ZnN6 in C2, neutral N vacancy (site 8 of 8), 42-atom cell / HSE06 / mean outward shift of the defect site's first shell of neighbours -0.432 Å / largest shift of a host atom 1.203 Å
Ca<sub>2</sub>Ir<sub>2</sub>Ni(100) in Immm, no. 71, 8.7 Å film / r2SCAN (remark: doubtful) / density of states within about 0.2 eV of the Fermi level 0.800 states/eV per atom
Hf<sub>6</sub>VBi<sub>2</sub> in P31m, no. 157, substitutional P on the Bi site (P<sub>Bi</sub>), 1 in 6 / MACE-MPA-0 (machine-learned potential) / substitution energy -1.55 eV
CaPt2O4 in P42/mmc, neutral N interstitial, 28-atom cell / HSE06 / density of states within about 0.4 eV of the Fermi level 0.225 states/eV per atom
AuAg<sub>3</sub>(010) in C2/m, no. 12, 4.3 Å film / LDA / density of states within about 0.2 eV of the Fermi level 0.283 states/eV per atom
BaSrTiSe<sub>4</sub> in P2<sub>1</sub>/m, no. 11, substitutional Nb on the Ti site (Nb<sub>Ti</sub>), 1 in 4 / MACE-MPA-0 (machine-learned potential) / substitution energy 1.17 eV
YRh<sub>3</sub>B<sub>2</sub> in P6/mmm, no. 191, substitutional Ga on the B site (Ga<sub>B</sub>), 1 in 12 / r2SCAN / lattice constant a 5.392 Å / lattice constant c 3.187 Å / mean distance from the doped site to its 6 nearest neighbours 2.475 Å / change in volume per atom 2.217 %
eta-manganese(II) nitride, substitutional As on the Mn site (As<sub>Mn</sub>) (5-fold site), 1 in 24 / HSE06 / net spin moment of the cell 4.932 μB / largest spin moment on one atom 3.897 μB
Ca<sub>6</sub>Zn<sub>5</sub>Ga(010) in Cmmm, no. 65, 15.3 Å film / PBEsol / density of states within about 0.2 eV of the Fermi level 0.720 states/eV per atom
BaIr<sub>2</sub>In<sub>5</sub> in Immm, no. 71 / r²SCAN+SOC / density of states within about 0.2 eV of the Fermi level 0.484 states/eV per atom
CrCoPt<sub>2</sub>(100) in I4/mmm, no. 139, 3.7 Å film / PBEsol+SOC (remark: not the ground state; doubtful: it includes the strain energy of another functional's geometry) / surface energy 2.64 J/m²
MgCo<sub>4</sub>Ge<sub>6</sub>(001) in I-42m, no. 121, 8.6 Å film / r2SCAN (remark: doubtful: the average over energy may be far from the value at the Fermi level itself, and can even change the other way) / density of states within about 0.2 eV of the Fermi level 0.327 states/eV per atom
TaNb<sub>12</sub>Sb<sub>3</sub> in Pmmm, no. 47, substitutional Ti on the Nb site (Ti<sub>Nb</sub>) (site 3 of 5), 4.17% Ti / rev-vdW-DF2 / density of states within about 0.4 eV of the Fermi level 0.818 states/eV per atom
La<sub>6</sub>SbBi<sub>5</sub> in C2/m, no. 12, substitutional Sn on the Bi site (Sn<sub>Bi</sub>) (site 1 of 3), 1 in 15 / r2SCAN / substitution energy 1.30 eV
Ag<sub>3</sub>CuZn<sub>12</sub> in P4/mmm, no. 123 / PET-OMat-S (machine-learned potential) / bulk modulus 80 GPa
PdNi<sub>3</sub>In<sub>6</sub> in P3m1, no. 156, neutral C interstitial defect (C<sub>i</sub>), 30-atom cell, from the pure elements / PBEsol (remark: doubtful) / defect formation energy 3.54 eV
TiCo(100) in Pnma, no. 62, 5.2 Å film / PBEsol+DMFT / largest lasting moment of a d shell in the paramagnet 0.192 μB / largest instantaneous moment of a d shell 1.670 μB / mass enhancement of the quasiparticles 1.294
CsReF6 in R-3, (11-20) surface, 8.0 Å film / PBEsol / electron affinity 5.46 eV
Na<sub>2</sub>TlPS<sub>4</sub>(100) in I-42m, no. 121, 7.0 Å film / HSE06 / mean distance to the nearest neighbour 2.348 Å / distance between the film's outermost nuclei 6.220 Å / shortest distance between two atoms 2.021 Å
LiLuSTe in P3m1, no. 156 / PBEsol / mean electron mass 0.67 electron masses
Zr4AuN3 in P63/mmc, No. 194, neutral Au-site vacancy (V(Au)), 48-atom cell / WC / density of states within about 0.4 eV of the Fermi level 0.440 states/eV per atom
MgCd<sub>4</sub>S<sub>5</sub> in I-4m2, no. 119, substitutional P on the S site (P<sub>S</sub>) (site 2 of 3), 1 in 15 / r2SCAN / lattice constant a 4.104 Å / lattice constant c 29.50 Å / mean distance from the doped site to its 4 nearest neighbours 2.510 Å / change in volume per atom 0.097 %
Sr<sub>2</sub>Pt<sub>4</sub>Ga<sub>3</sub>Bi in C222, no. 21, neutral missing Ga atom (v<sub>Ga</sub>) (4-fold site), 30-atom cell, from the pure elements / HSE06 (remark: doubtful: it includes the strain energy of another functional's geometry) / defect formation energy 0.86 eV
MgHg3S3Se in R3m, (11-20) surface, 4.2 Å film / r2SCAN / mean distance to the nearest neighbour 2.452 Å / distance between the film's outermost nuclei 2.827 Å / shortest distance between two atoms 2.369 Å
Hf<sub>3</sub>Zr<sub>2</sub>S<sub>9</sub>Se in P3m1, no. 156 / r²SCAN0 / calculated widest gap near the Fermi level 2.073 eV / calculated gap between filled and empty levels 2.073 eV
Y<sub>2</sub>Pt<sub>6</sub>Si in R-3m, no. 166 / optB86b-vdW / density of states within about 0.4 eV of the Fermi level 0.350 states/eV per atom
Hf<sub>3</sub>ZrNi<sub>4</sub>Ga<sub>2</sub>Sb<sub>2</sub> in C2, no. 5 / HSE06 / volume 17.6 Å³ per atom
Ca<sub>8</sub>As<sub>5</sub>S in I-4, no. 82 / r²SCAN+SOC / density of states within about 0.4 eV of the Fermi level 0.460 states/eV per atom
Li<sub>2</sub>ScMnS<sub>4</sub> in P2/m, no. 10, neutral Li-on-Mn antisite (Li<sub>Mn</sub>), 32-atom cell / r²SCAN+rVV10 / density of states within about 0.4 eV of the Fermi level 0.081 states/eV per atom / spin polarisation near the Fermi level 72.89 % / net spin moment of the cell 10 μB / largest spin moment on one atom 3.824 μB
Pu4AsP3 in Pm-3m / PBEsol / volume 22.2 Å³ per atom
TaPt<sub>4</sub>(001) in I4/m, no. 87, 11.7 Å film / EAM (force field) / surface energy 1.99 J/m²
TaMoS<sub>3</sub>Se in Cm, no. 8 / r²SCAN+D3(BJ) / density of states within about 0.4 eV of the Fermi level 0.475 states/eV per atom